Calculated properties

According to collision-limit rate theory on PBE0-D3(BJ)//ωB97X-D3(BJ), the gas-phase ligand exchange TiH2F2 + AlH3 → TiH3F + AlH2F (remark: not checked against measurements; no saddle was found, and the real rate may be far lower; the pair may be trapped as a complex) has a log10 of an upper bound on the rate constant in cm³ molecule⁻¹ s⁻¹ (100 °C, high-pressure limit) of -15.9, a log10 of an upper bound on the rate constant in cm³ molecule⁻¹ s⁻¹ (200 °C, high-pressure limit) of -14.4, a log10 of an upper bound on the rate constant in cm³ molecule⁻¹ s⁻¹ (300 °C, high-pressure limit) of -13.4 and a log10 of an upper bound on the rate constant in cm³ molecule⁻¹ s⁻¹ (400 °C, high-pressure limit) of -12.7.

At the collision theory for hard spheres 5 Å across level, the bimolecular gas-phase abstraction step GeH$_3$ + MoOCl$_4$ → GeH$_3$Cl + MoOCl$_3$ (remark: not checked against measurements; no saddle was found, and the real rate may be far lower) shows a log10 of an upper bound on the rate constant in cm³ molecule⁻¹ s⁻¹ (100 °C, high-pressure limit) of -9.5, a log10 of an upper bound on the rate constant in cm³ molecule⁻¹ s⁻¹ (200 °C, high-pressure limit) of -9.5, a log10 of an upper bound on the rate constant in cm³ molecule⁻¹ s⁻¹ (300 °C, high-pressure limit) of -9.4 and a log10 of an upper bound on the rate constant in cm³ molecule⁻¹ s⁻¹ (400 °C, high-pressure limit) of -9.4.

According to collision-limit rate theory on PBE0-D3(BJ)//ωB97X-D3(BJ), the gas-phase protolysis ZnCl2 + CH3CH(CH3)OH → Zn(CH3CH(CH3)O)Cl + HCl (remark: the same calculation in ωB97M-V missed its lab check on rates; no saddle was found, and the real rate may be far lower) has a log10 of an upper bound on the rate constant in cm³ molecule⁻¹ s⁻¹ (100 °C, high-pressure limit) of -22.2, a log10 of an upper bound on the rate constant in cm³ molecule⁻¹ s⁻¹ (200 °C, high-pressure limit) of -19.6, a log10 of an upper bound on the rate constant in cm³ molecule⁻¹ s⁻¹ (300 °C, high-pressure limit) of -17.9 and a log10 of an upper bound on the rate constant in cm³ molecule⁻¹ s⁻¹ (400 °C, high-pressure limit) of -16.7.

According to collision-limit rate theory on PW6B95-D3(BJ)//ωB97X-D3(BJ), gas-phase ligand exchange between GaH$_2$(CH$_3$) and BH$_3$ to form GaH$_3$ and BH$_2$CH$_3$ (remark: not checked against measurements; no saddle was found, and the real rate may be far lower; the pair may be trapped as a complex) has a log10 of an upper bound on the rate constant in cm³ molecule⁻¹ s⁻¹ (100 °C, high-pressure limit) of -9.2, a log10 of an upper bound on the rate constant in cm³ molecule⁻¹ s⁻¹ (200 °C, high-pressure limit) of -9.1, a log10 of an upper bound on the rate constant in cm³ molecule⁻¹ s⁻¹ (300 °C, high-pressure limit) of -9.1 and a log10 of an upper bound on the rate constant in cm³ molecule⁻¹ s⁻¹ (400 °C, high-pressure limit) of -9.1.

At the collision-limit rate theory on r2SCAN-D4//ωB97X-D3(BJ) level, the gas-phase ligand exchange ScHBr2 + AlH3 → ScH2Br + AlH2Br (remark: not checked against measurements; no saddle was found, and the real rate may be far lower; the pair may be trapped as a complex) shows a log10 of an upper bound on the rate constant in cm³ molecule⁻¹ s⁻¹ (100 °C, high-pressure limit) of -18.7, a log10 of an upper bound on the rate constant in cm³ molecule⁻¹ s⁻¹ (200 °C, high-pressure limit) of -16.5, a log10 of an upper bound on the rate constant in cm³ molecule⁻¹ s⁻¹ (300 °C, high-pressure limit) of -15.0 and a log10 of an upper bound on the rate constant in cm³ molecule⁻¹ s⁻¹ (400 °C, high-pressure limit) of -14.0.

According to collision theory for hard spheres 5 Å across, the gas-phase oxidative addition Rh(Me-amd)(CO) + HBr → RhH(Me-amd)Br(CO) (Me-amd: N,N'-dimethylacetamidinate) (remark: not checked against measurements; no saddle was found, and the real rate may be far lower; may be far slower at low pressure) has a log10 of an upper bound on the rate constant in cm³ molecule⁻¹ s⁻¹ (100 °C, high-pressure limit) of -9.5, a log10 of an upper bound on the rate constant in cm³ molecule⁻¹ s⁻¹ (200 °C, high-pressure limit) of -9.5, a log10 of an upper bound on the rate constant in cm³ molecule⁻¹ s⁻¹ (300 °C, high-pressure limit) of -9.4 and a log10 of an upper bound on the rate constant in cm³ molecule⁻¹ s⁻¹ (400 °C, high-pressure limit) of -9.4.

At the collision-limit rate theory on ωB97M-V//ωB97X-D3(BJ) level, gas-phase ligand exchange between ScHBr$_2$ and SiH$_4$ to form ScH$_2$Br and SiH$_3$Br (remark: not checked against measurements; no saddle was found, and the real rate may be far lower) shows a log10 of an upper bound on the rate constant in cm³ molecule⁻¹ s⁻¹ (100 °C, high-pressure limit) of -28.3, a log10 of an upper bound on the rate constant in cm³ molecule⁻¹ s⁻¹ (200 °C, high-pressure limit) of -24.0, a log10 of an upper bound on the rate constant in cm³ molecule⁻¹ s⁻¹ (300 °C, high-pressure limit) of -21.3 and a log10 of an upper bound on the rate constant in cm³ molecule⁻¹ s⁻¹ (400 °C, high-pressure limit) of -19.3.

At the collision theory for hard spheres 5 Å across level, the gas-phase abstraction Ru(C2H5)Cp(CO)2 + F → Ru(C2H4)Cp(CO)2 + HF (remark: not checked against measurements; no saddle was found, and the real rate may be far lower) shows a log10 of an upper bound on the rate constant in cm³ molecule⁻¹ s⁻¹ (100 °C, high-pressure limit) of -9.3, a log10 of an upper bound on the rate constant in cm³ molecule⁻¹ s⁻¹ (200 °C, high-pressure limit) of -9.2, a log10 of an upper bound on the rate constant in cm³ molecule⁻¹ s⁻¹ (300 °C, high-pressure limit) of -9.2 and a log10 of an upper bound on the rate constant in cm³ molecule⁻¹ s⁻¹ (400 °C, high-pressure limit) of -9.2.

According to collision-limit rate theory on r2SCAN-D4//ωB97X-D3(BJ), the gas-phase ligand exchange Sc(Me-amd)Cp2 + AlH3 → ScH(Me-amd)Cp + AlH2Cp (Me-amd: N,N'-dimethylacetamidinate) (remark: not checked against measurements; no saddle was found, and the real rate may be far lower; the pair may be trapped as a complex) has a log10 of an upper bound on the rate constant in cm³ molecule⁻¹ s⁻¹ (100 °C, high-pressure limit) of -23.1, a log10 of an upper bound on the rate constant in cm³ molecule⁻¹ s⁻¹ (200 °C, high-pressure limit) of -19.8, a log10 of an upper bound on the rate constant in cm³ molecule⁻¹ s⁻¹ (300 °C, high-pressure limit) of -17.6 and a log10 of an upper bound on the rate constant in cm³ molecule⁻¹ s⁻¹ (400 °C, high-pressure limit) of -16.0.

At the collision-limit rate theory on CCSD(T)//ωB97X-D3(BJ) level, the gas-phase ligand exchange NiHCl + BH3 → NiH2 + BH2Cl (remark: not checked against measurements; no saddle was found, and the real rate may be far lower; a large T1 diagnostic; a ground state's spin is unsure; the pair may be trapped as a complex) shows a log10 of an upper bound on the rate constant in cm³ molecule⁻¹ s⁻¹ (100 °C, high-pressure limit) of -17.3, a log10 of an upper bound on the rate constant in cm³ molecule⁻¹ s⁻¹ (200 °C, high-pressure limit) of -15.6, a log10 of an upper bound on the rate constant in cm³ molecule⁻¹ s⁻¹ (300 °C, high-pressure limit) of -14.4 and a log10 of an upper bound on the rate constant in cm³ molecule⁻¹ s⁻¹ (400 °C, high-pressure limit) of -13.6.

At the collision-limit rate theory on r2SCAN-D4//ωB97X-D3(BJ) level, gas-phase ligand exchange between TaHF$_4$ and BH$_3$ to form TaH$_2$F$_3$ and BH$_2$F (remark: not checked against measurements; no saddle was found, and the real rate may be far lower; the pair may be trapped as a complex) shows a log10 of an upper bound on the rate constant in cm³ molecule⁻¹ s⁻¹ (100 °C, high-pressure limit) of -14.6, a log10 of an upper bound on the rate constant in cm³ molecule⁻¹ s⁻¹ (200 °C, high-pressure limit) of -13.3, a log10 of an upper bound on the rate constant in cm³ molecule⁻¹ s⁻¹ (300 °C, high-pressure limit) of -12.5 and a log10 of an upper bound on the rate constant in cm³ molecule⁻¹ s⁻¹ (400 °C, high-pressure limit) of -11.9.

At the collision-limit rate theory on CCSD(T)//ωB97X-D3(BJ) level, gas-phase ligand exchange between Hf(CH$_3$)$_3$I and Al(CH$_3$)$_3$ to form Hf(CH$_3$)$_4$ and Al(CH$_3$)$_2$I (remark: not checked against measurements; no saddle was found, and the real rate may be far lower) shows a log10 of an upper bound on the rate constant in cm³ molecule⁻¹ s⁻¹ (100 °C, high-pressure limit) of -15.3, a log10 of an upper bound on the rate constant in cm³ molecule⁻¹ s⁻¹ (200 °C, high-pressure limit) of -14.0, a log10 of an upper bound on the rate constant in cm³ molecule⁻¹ s⁻¹ (300 °C, high-pressure limit) of -13.1 and a log10 of an upper bound on the rate constant in cm³ molecule⁻¹ s⁻¹ (400 °C, high-pressure limit) of -12.5.

According to collision-limit rate theory on ωB97M-V//ωB97X-D3(BJ), the gas-phase ligand exchange Ti(N(CH3)2)2Cl2 + AlCl3 → Ti(N(CH3)2)Cl3 + Al(N(CH3)2)Cl2 (remark: not checked against measurements; no saddle was found, and the real rate may be far lower; the pair may be trapped as a complex) has a log10 of an upper bound on the rate constant in cm³ molecule⁻¹ s⁻¹ (100 °C, high-pressure limit) of -10.1, a log10 of an upper bound on the rate constant in cm³ molecule⁻¹ s⁻¹ (200 °C, high-pressure limit) of -10.0, a log10 of an upper bound on the rate constant in cm³ molecule⁻¹ s⁻¹ (300 °C, high-pressure limit) of -9.9 and a log10 of an upper bound on the rate constant in cm³ molecule⁻¹ s⁻¹ (400 °C, high-pressure limit) of -9.8.

At the collision-limit rate theory on PBE0-D3(BJ)//ωB97X-D3(BJ) level, the gas-phase formation of Ni(CH$_3$S)Cl and HCl from NiCl$_2$ and CH$_3$SH by protonolysis (remark: the same calculation in ωB97M-V missed its lab check on rates; no saddle was found, and the real rate may be far lower) shows a log10 of an upper bound on the rate constant in cm³ molecule⁻¹ s⁻¹ (100 °C, high-pressure limit) of -12.8, a log10 of an upper bound on the rate constant in cm³ molecule⁻¹ s⁻¹ (200 °C, high-pressure limit) of -12.0, a log10 of an upper bound on the rate constant in cm³ molecule⁻¹ s⁻¹ (300 °C, high-pressure limit) of -11.4 and a log10 of an upper bound on the rate constant in cm³ molecule⁻¹ s⁻¹ (400 °C, high-pressure limit) of -11.1.

At the collision-limit rate theory on CCSD(T)//ωB97X-D3(BJ) level, gas-phase ligand exchange between ScBr$_3$ and Al(C$_2$H$_5$)$_3$ to form Sc(C$_2$H$_5$)Br$_2$ and Al(C$_2$H$_5$)$_2$Br (remark: not checked against measurements; no saddle was found, and the real rate may be far lower; the pair may be trapped as a complex) shows a log10 of an upper bound on the rate constant in cm³ molecule⁻¹ s⁻¹ (100 °C, high-pressure limit) of -11.4, a log10 of an upper bound on the rate constant in cm³ molecule⁻¹ s⁻¹ (200 °C, high-pressure limit) of -10.8, a log10 of an upper bound on the rate constant in cm³ molecule⁻¹ s⁻¹ (300 °C, high-pressure limit) of -10.4 and a log10 of an upper bound on the rate constant in cm³ molecule⁻¹ s⁻¹ (400 °C, high-pressure limit) of -10.1.

According to collision theory for hard spheres 5 Å across, the gas-phase oxidative addition Rh(EtCp) + H2S → RhH(EtCp)(SH) (remark: not checked against measurements; no saddle was found, and the real rate may be far lower; needs a change of spin, so may be far slower; may be far slower at low pressure) has a log10 of an upper bound on the rate constant in cm³ molecule⁻¹ s⁻¹ (100 °C, singlet path, high-pressure limit) of -9.4, a log10 of an upper bound on the rate constant in cm³ molecule⁻¹ s⁻¹ (200 °C, singlet path, high-pressure limit) of -9.3, a log10 of an upper bound on the rate constant in cm³ molecule⁻¹ s⁻¹ (300 °C, singlet path, high-pressure limit) of -9.3 and a log10 of an upper bound on the rate constant in cm³ molecule⁻¹ s⁻¹ (400 °C, singlet path, high-pressure limit) of -9.3.

According to collision theory for hard spheres 5 Å across, the gas-phase oxidative addition Ir(EtCp)(CO) + SiH2Cl2 → Ir(SiH2Cl)(EtCp)Cl(CO) (remark: not checked against measurements; no saddle was found, and the real rate may be far lower; needs a change of spin, so may be far slower; another path, which needs no crossing of spins, may set the rate; may be far slower at low pressure) has a log10 of an upper bound on the rate constant in cm³ molecule⁻¹ s⁻¹ (100 °C, singlet path, high-pressure limit) of -9.6, a log10 of an upper bound on the rate constant in cm³ molecule⁻¹ s⁻¹ (200 °C, singlet path, high-pressure limit) of -9.5, a log10 of an upper bound on the rate constant in cm³ molecule⁻¹ s⁻¹ (300 °C, singlet path, high-pressure limit) of -9.5 and a log10 of an upper bound on the rate constant in cm³ molecule⁻¹ s⁻¹ (400 °C, singlet path, high-pressure limit) of -9.5.

According to collision-limit rate theory on PW6B95-D3(BJ)//ωB97X-D3(BJ), the gas-phase formation of In(CH$_3$CH$_2$O)Cl$_2$ and HCl from InCl$_3$ and CH$_3$CH$_2$OH by protonolysis (remark: the same calculation in ωB97M-V missed its lab check on rates; no saddle was found, and the real rate may be far lower) has a log10 of an upper bound on the rate constant in cm³ molecule⁻¹ s⁻¹ (100 °C, high-pressure limit) of -20.9, a log10 of an upper bound on the rate constant in cm³ molecule⁻¹ s⁻¹ (200 °C, high-pressure limit) of -18.6, a log10 of an upper bound on the rate constant in cm³ molecule⁻¹ s⁻¹ (300 °C, high-pressure limit) of -17.1 and a log10 of an upper bound on the rate constant in cm³ molecule⁻¹ s⁻¹ (400 °C, high-pressure limit) of -16.0.

At the collision-limit rate theory on r2SCAN-D4//ωB97X-D3(BJ) level, gas-phase ligand exchange between ScBr$_3$ and Ga(CH$_3$)$_3$ to form Sc(CH$_3$)Br$_2$ and Ga(CH$_3$)$_2$Br (remark: not checked against measurements; no saddle was found, and the real rate may be far lower) shows a log10 of an upper bound on the rate constant in cm³ molecule⁻¹ s⁻¹ (100 °C, high-pressure limit) of -16.5, a log10 of an upper bound on the rate constant in cm³ molecule⁻¹ s⁻¹ (200 °C, high-pressure limit) of -14.7, a log10 of an upper bound on the rate constant in cm³ molecule⁻¹ s⁻¹ (300 °C, high-pressure limit) of -13.5 and a log10 of an upper bound on the rate constant in cm³ molecule⁻¹ s⁻¹ (400 °C, high-pressure limit) of -12.6.

According to collision-limit rate theory on ωB97M-V//ωB97X-D3(BJ), the gas-phase ligand exchange Sc(C2H5)2Cl + Zn(C2H5)2 → Sc(C2H5)3 + Zn(C2H5)Cl (remark: not checked against measurements; no saddle was found, and the real rate may be far lower) has a log10 of an upper bound on the rate constant in cm³ molecule⁻¹ s⁻¹ (100 °C, high-pressure limit) of -20.5, a log10 of an upper bound on the rate constant in cm³ molecule⁻¹ s⁻¹ (200 °C, high-pressure limit) of -18.1, a log10 of an upper bound on the rate constant in cm³ molecule⁻¹ s⁻¹ (300 °C, high-pressure limit) of -16.5 and a log10 of an upper bound on the rate constant in cm³ molecule⁻¹ s⁻¹ (400 °C, high-pressure limit) of -15.3.

According to collision-limit rate theory on ωB97M-V//ωB97X-D3(BJ), the gas-phase protolysis Al(CH3O)Cl2 + CH3OH → Al(CH3O)2Cl + HCl (remark: this method missed its lab check on rates; no saddle was found, and the real rate may be far lower; the pair may be trapped as a complex) has a log10 of an upper bound on the rate constant in cm³ molecule⁻¹ s⁻¹ (100 °C, high-pressure limit) of -13.4, a log10 of an upper bound on the rate constant in cm³ molecule⁻¹ s⁻¹ (200 °C, high-pressure limit) of -12.8, a log10 of an upper bound on the rate constant in cm³ molecule⁻¹ s⁻¹ (300 °C, high-pressure limit) of -12.4 and a log10 of an upper bound on the rate constant in cm³ molecule⁻¹ s⁻¹ (400 °C, high-pressure limit) of -12.1.

According to collision-limit rate theory on ωB97M-V//ωB97X-D3(BJ), gas-phase ligand exchange between Ti(CH$_3$)F$_3$ and Al(CH$_3$)$_3$ to form Ti(CH$_3$)$_2$F$_2$ and Al(CH$_3$)$_2$F (remark: not checked against measurements; no saddle was found, and the real rate may be far lower) has a log10 of an upper bound on the rate constant in cm³ molecule⁻¹ s⁻¹ (100 °C, high-pressure limit) of -9.7, a log10 of an upper bound on the rate constant in cm³ molecule⁻¹ s⁻¹ (200 °C, high-pressure limit) of -9.6, a log10 of an upper bound on the rate constant in cm³ molecule⁻¹ s⁻¹ (300 °C, high-pressure limit) of -9.5 and a log10 of an upper bound on the rate constant in cm³ molecule⁻¹ s⁻¹ (400 °C, high-pressure limit) of -9.5.

At the collision-limit rate theory on CCSD(T)//ωB97X-D3(BJ) level, the gas-phase protolysis Al(NH2)2Cl + NH3 → Al(NH2)3 + HCl (remark: the same calculation in ωB97M-V missed its lab check on rates; no saddle was found, and the real rate may be far lower) shows a log10 of an upper bound on the rate constant in cm³ molecule⁻¹ s⁻¹ (100 °C, high-pressure limit) of -20.6, a log10 of an upper bound on the rate constant in cm³ molecule⁻¹ s⁻¹ (200 °C, high-pressure limit) of -18.2, a log10 of an upper bound on the rate constant in cm³ molecule⁻¹ s⁻¹ (300 °C, high-pressure limit) of -16.6 and a log10 of an upper bound on the rate constant in cm³ molecule⁻¹ s⁻¹ (400 °C, high-pressure limit) of -15.5.

According to collision-limit rate theory on PW6B95-D3(BJ)//ωB97X-D3(BJ), the gas-phase ligand exchange Ni(tmeda)Cl2 + Al(CH3)3 → Ni(tmeda)(CH3)Cl + Al(CH3)2Cl (tmeda: tetramethylethylenediamine) (remark: not checked against measurements; no saddle was found, and the real rate may be far lower; a ground state's spin is unsure) has a log10 of an upper bound on the rate constant in cm³ molecule⁻¹ s⁻¹ (100 °C, high-pressure limit) of -12.8, a log10 of an upper bound on the rate constant in cm³ molecule⁻¹ s⁻¹ (200 °C, high-pressure limit) of -11.9, a log10 of an upper bound on the rate constant in cm³ molecule⁻¹ s⁻¹ (300 °C, high-pressure limit) of -11.3 and a log10 of an upper bound on the rate constant in cm³ molecule⁻¹ s⁻¹ (400 °C, high-pressure limit) of -10.9.

At the collision-limit rate theory on PW6B95-D3(BJ)//ωB97X-D3(BJ) level, the gas-phase abstraction ScCp2Cl + GeH3 → ScCp2 + GeH3Cl (remark: not checked against measurements; no saddle was found, and the real rate may be far lower) shows a log10 of an upper bound on the rate constant in cm³ molecule⁻¹ s⁻¹ (100 °C, high-pressure limit) of -20.0, a log10 of an upper bound on the rate constant in cm³ molecule⁻¹ s⁻¹ (200 °C, high-pressure limit) of -17.8, a log10 of an upper bound on the rate constant in cm³ molecule⁻¹ s⁻¹ (300 °C, high-pressure limit) of -16.3 and a log10 of an upper bound on the rate constant in cm³ molecule⁻¹ s⁻¹ (400 °C, high-pressure limit) of -15.3.

According to collision-limit rate theory on PW6B95-D3(BJ)//ωB97X-D3(BJ), the gas-phase oxidative addition RhCl(CO)2 + SiHCl3 → RhH(SiCl3)Cl(CO)2 (remark: the same calculation in ωB97M-V missed its lab check on rates; no saddle was found, and the real rate may be far lower; may be far slower at low pressure) has a log10 of an upper bound on the rate constant in cm³ molecule⁻¹ s⁻¹ (100 °C, high-pressure limit) of -9.6, a log10 of an upper bound on the rate constant in cm³ molecule⁻¹ s⁻¹ (200 °C, high-pressure limit) of -9.6, a log10 of an upper bound on the rate constant in cm³ molecule⁻¹ s⁻¹ (300 °C, high-pressure limit) of -9.5 and a log10 of an upper bound on the rate constant in cm³ molecule⁻¹ s⁻¹ (400 °C, high-pressure limit) of -9.6.

According to collision theory for hard spheres 5 Å across, the gas-phase abstraction Ir(EtCp)(CO)2 + Cl → Ir(cyclo[C(CHCH3)CHCHCHCH])(CO)2 + HCl (remark: not checked against measurements; no saddle was found, and the real rate may be far lower) has a log10 of an upper bound on the rate constant in cm³ molecule⁻¹ s⁻¹ (100 °C, high-pressure limit) of -9.4, a log10 of an upper bound on the rate constant in cm³ molecule⁻¹ s⁻¹ (200 °C, high-pressure limit) of -9.4, a log10 of an upper bound on the rate constant in cm³ molecule⁻¹ s⁻¹ (300 °C, high-pressure limit) of -9.3 and a log10 of an upper bound on the rate constant in cm³ molecule⁻¹ s⁻¹ (400 °C, high-pressure limit) of -9.3.

At the collision-limit rate theory on PW6B95-D3(BJ)//ωB97X-D3(BJ) level, the gas-phase formation of WH$_4$(O) and HCl from WH$_3$(O)Cl and H$_2$ by protonolysis (remark: the same calculation in ωB97M-V missed its lab check on rates; no saddle was found, and the real rate may be far lower) shows a log10 of an upper bound on the rate constant in cm³ molecule⁻¹ s⁻¹ (100 °C, high-pressure limit) of -34.1, a log10 of an upper bound on the rate constant in cm³ molecule⁻¹ s⁻¹ (200 °C, high-pressure limit) of -28.6, a log10 of an upper bound on the rate constant in cm³ molecule⁻¹ s⁻¹ (300 °C, high-pressure limit) of -25.0 and a log10 of an upper bound on the rate constant in cm³ molecule⁻¹ s⁻¹ (400 °C, high-pressure limit) of -22.4.

At the collision-limit rate theory on PW6B95-D3(BJ)//ωB97X-D3(BJ) level, the gas-phase formation of NbH$_4$Cl and HCl from NbH$_3$Cl$_2$ and H$_2$ by protonolysis (remark: the same calculation in ωB97M-V missed its lab check on rates; no saddle was found, and the real rate may be far lower) shows a log10 of an upper bound on the rate constant in cm³ molecule⁻¹ s⁻¹ (100 °C, high-pressure limit) of -36.0, a log10 of an upper bound on the rate constant in cm³ molecule⁻¹ s⁻¹ (200 °C, high-pressure limit) of -29.9, a log10 of an upper bound on the rate constant in cm³ molecule⁻¹ s⁻¹ (300 °C, high-pressure limit) of -26.0 and a log10 of an upper bound on the rate constant in cm³ molecule⁻¹ s⁻¹ (400 °C, high-pressure limit) of -23.3.

According to collision-limit rate theory on CCSD(T)//ωB97X-D3(BJ), the gas-phase formation of In(NH$_2$)$_2$F and HF from In(NH$_2$)F$_2$ and NH$_3$ by protonolysis (remark: the same calculation in ωB97M-V missed its lab check on rates; no saddle was found, and the real rate may be far lower; the pair may be trapped as a complex) has a log10 of an upper bound on the rate constant in cm³ molecule⁻¹ s⁻¹ (100 °C, high-pressure limit) of -14.5, a log10 of an upper bound on the rate constant in cm³ molecule⁻¹ s⁻¹ (200 °C, high-pressure limit) of -13.4, a log10 of an upper bound on the rate constant in cm³ molecule⁻¹ s⁻¹ (300 °C, high-pressure limit) of -12.6 and a log10 of an upper bound on the rate constant in cm³ molecule⁻¹ s⁻¹ (400 °C, high-pressure limit) of -12.1.

At the collision-limit rate theory on ωB97M-V//ωB97X-D3(BJ) level, the gas-phase abstraction SiH(N(CH3)2)3 + Br → Si(N(CH3)2)3 + HBr (remark: no saddle was found, and the real rate may be far lower) shows a log10 of an upper bound on the rate constant in cm³ molecule⁻¹ s⁻¹ (100 °C, high-pressure limit) of -13.2, a log10 of an upper bound on the rate constant in cm³ molecule⁻¹ s⁻¹ (200 °C, high-pressure limit) of -12.0, a log10 of an upper bound on the rate constant in cm³ molecule⁻¹ s⁻¹ (300 °C, high-pressure limit) of -11.1 and a log10 of an upper bound on the rate constant in cm³ molecule⁻¹ s⁻¹ (400 °C, high-pressure limit) of -10.5.

At the collision-limit rate theory on PW6B95-D3(BJ)//ωB97X-D3(BJ) level, the gas-phase formation of MoO(NH$_2$)$_2$Cl$_2$ and HCl from MoO(NH$_2$)Cl$_3$ and NH$_3$ by protonolysis (remark: the same calculation in ωB97M-V missed its lab check on rates; no saddle was found, and the real rate may be far lower; a second search found a slower path, over a saddle) shows a log10 of an upper bound on the rate constant in cm³ molecule⁻¹ s⁻¹ (100 °C, high-pressure limit) of -13.3, a log10 of an upper bound on the rate constant in cm³ molecule⁻¹ s⁻¹ (200 °C, high-pressure limit) of -12.6, a log10 of an upper bound on the rate constant in cm³ molecule⁻¹ s⁻¹ (300 °C, high-pressure limit) of -12.1 and a log10 of an upper bound on the rate constant in cm³ molecule⁻¹ s⁻¹ (400 °C, high-pressure limit) of -11.7.